First-principles data

- ordered ZnSe0.25S0.75 (space group P-43m), As-on-Zn substitution, ordered phase of the alloy: DFT-HSE06 distance from the As atom to its nearest neighbour, S (charge 0) 2.44 Å, displacement of the As atom from the lattice site (charge 0) 0.63 Å, distance from the As atom to its nearest neighbour, S (charge -1) 2.49 Å, displacement of the As atom from the lattice site (charge -1) 0.78 Å